{"compound": "EtCOOH adsorbed on bare TiN(100)", "system": "undissociated, 0.86 molecules/nm²", "method": "r²SCAN+rVV10", "remark": "at best metastable, as a reacted form is lower in r2SCAN+rVV10", "deformation energy of the surface [eV]": 0.13, "adsorbate strain energy (distortion/interaction analysis) [eV]": 0.23, "interaction energy between the deformed adsorbate and the deformed surface [eV]": -1.59, "non-local van der Waals contribution to the adsorption energy [eV]": -0.29}
{"compound": "NH2 adsorbed on amorphous HfO2 with 6.7 OH per nm²", "system": "coverage 0.84 per nm², intact", "method": "r²SCAN+rVV10", "remark": "one small patch, and a learned potential made the glass; at best metastable, as a reacted form is lower in r2SCAN+rVV10", "deformation energy of the surface [eV]": 0.17, "adsorbate strain energy (distortion/interaction analysis) [eV]": 0.02, "interaction energy between the deformed adsorbate and the deformed surface [eV]": -1.18, "non-local van der Waals contribution to the adsorption energy [eV]": -0.17, "ΔE_ZPE on adsorption [eV]": 0.13, "largest harmonic wavenumber of the adsorbed species [cm^-1]": 3521}
{"compound": "CpH adsorbed on bare Rh(111)", "system": "coverage 1.01 per nm², intact", "method": "r²SCAN+rVV10", "deformation energy of the surface [eV]": 0.20, "adsorbate strain energy (distortion/interaction analysis) [eV]": 1.77, "interaction energy between the deformed adsorbate and the deformed surface [eV]": -4.61, "non-local van der Waals contribution to the adsorption energy [eV]": -0.60}
{"compound": "GeCl2 adsorbed on bare Cu(111)", "system": "coverage 1.14 per nm², intact", "method": "r²SCAN+rVV10", "remark": "at best metastable, as a reacted form is lower in r2SCAN+rVV10", "deformation energy of the surface [eV]": 0.06, "adsorbate strain energy (distortion/interaction analysis) [eV]": 0.49, "interaction energy between the deformed adsorbate and the deformed surface [eV]": -2.43, "non-local van der Waals contribution to the adsorption energy [eV]": -0.45, "ΔE_ZPE on adsorption [eV]": 0.01, "largest harmonic wavenumber of the adsorbed species [cm^-1]": 260}
{"compound": "H2O/a-Si3N4 (4.3 F nm⁻², 4.3 NH nm⁻²)", "system": "undissociated, 0.86 molecules/nm²", "method": "r²SCAN+rVV10", "remark": "one small patch, and a learned potential made the glass; the surface is metastable, as it has a lower form; at best metastable, as a reacted form is lower in r2SCAN+rVV10", "deformation energy of the surface [eV]": 0.07, "adsorbate strain energy (distortion/interaction analysis) [eV]": 0.00, "interaction energy between the deformed adsorbate and the deformed surface [eV]": -0.69, "non-local van der Waals contribution to the adsorption energy [eV]": -0.11, "ΔE_ZPE on adsorption [eV]": 0.09, "largest harmonic wavenumber of the adsorbed species [cm^-1]": 3826}
{"compound": "HfCl4 on (2×2)-reconstructed InP(100) with one H per surface P dimer", "system": "undissociated, 0.72 molecules/nm²", "method": "r²SCAN+rVV10", "deformation energy of the surface [eV]": 0.20, "adsorbate strain energy (distortion/interaction analysis) [eV]": 1.10, "interaction energy between the deformed adsorbate and the deformed surface [eV]": -2.54, "non-local van der Waals contribution to the adsorption energy [eV]": -0.46, "ΔE_ZPE on adsorption [eV]": 0.01, "largest harmonic wavenumber of the adsorbed species [cm^-1]": 378}
{"compound": "HfCl4 adsorbed on bare GaSb(110)", "system": "coverage 0.63 per nm², intact", "method": "r²SCAN+rVV10", "deformation energy of the surface [eV]": 0.12, "adsorbate strain energy (distortion/interaction analysis) [eV]": 0.57, "interaction energy between the deformed adsorbate and the deformed surface [eV]": -1.68, "non-local van der Waals contribution to the adsorption energy [eV]": -0.45, "ΔE_ZPE on adsorption [eV]": 0.01, "largest harmonic wavenumber of the adsorbed species [cm^-1]": 386}
{"compound": "WCl5 on the hydroxylated (-111) facet of monoclinic-phase ZrO2 bearing 4.5 bridging OH nm⁻²", "system": "undissociated, 0.75 molecules/nm²", "method": "r²SCAN+rVV10", "remark": "a bond of the surface opens", "deformation energy of the surface [eV]": 3.18, "adsorbate strain energy (distortion/interaction analysis) [eV]": 1.52, "interaction energy between the deformed adsorbate and the deformed surface [eV]": -8.08, "non-local van der Waals contribution to the adsorption energy [eV]": -0.64, "ΔE_ZPE on adsorption [eV]": 0.02, "largest harmonic wavenumber of the adsorbed species [cm^-1]": 379}
{"compound": "TiCl4 on O-precovered Pt(111) (quarter monolayer, fcc hollows, 2×2 periodicity)", "system": "undissociated, 0.94 molecules/nm²", "method": "r²SCAN+rVV10", "remark": "the program warned about an electronic state; a bond of the surface opens", "deformation energy of the surface [eV]": 2.47, "adsorbate strain energy (distortion/interaction analysis) [eV]": 2.65, "interaction energy between the deformed adsorbate and the deformed surface [eV]": -7.31, "non-local van der Waals contribution to the adsorption energy [eV]": -0.75, "ΔE_ZPE on adsorption [eV]": 0.03, "largest harmonic wavenumber of the adsorbed species [cm^-1]": 795}
{"compound": "EtI adsorbed on amorphous Si2N2O with 1.7 NH2, 3.4 OH and 3.4 NH per nm²", "system": "undissociated, 0.85 molecules/nm²", "method": "r²SCAN+rVV10", "remark": "one small patch, and a learned potential made the glass; the surface is metastable, as it has a lower form", "deformation energy of the surface [eV]": 0.01, "adsorbate strain energy (distortion/interaction analysis) [eV]": 0.00, "interaction energy between the deformed adsorbate and the deformed surface [eV]": -0.54, "non-local van der Waals contribution to the adsorption energy [eV]": -0.27}
{"compound": "WF6 on the bare GaAs(110) surface", "system": "undissociated, 0.74 molecules/nm²", "method": "r²SCAN+rVV10", "deformation energy of the surface [eV]": 0.28, "adsorbate strain energy (distortion/interaction analysis) [eV]": 1.42, "interaction energy between the deformed adsorbate and the deformed surface [eV]": -2.28, "non-local van der Waals contribution to the adsorption energy [eV]": -0.36}
{"compound": "NH3 adsorbed on bare RuO2(110)", "system": "coverage 0.85 per nm², intact", "method": "r²SCAN+rVV10", "remark": "the slab's magnetism is unchecked; the slab's magnetism is probably much exaggerated", "deformation energy of the surface [eV]": 0.08, "adsorbate strain energy (distortion/interaction analysis) [eV]": 0.01, "interaction energy between the deformed adsorbate and the deformed surface [eV]": -2.04, "non-local van der Waals contribution to the adsorption energy [eV]": -0.19, "ΔE_ZPE on adsorption [eV]": 0.13, "largest harmonic wavenumber of the adsorbed species [cm^-1]": 3556}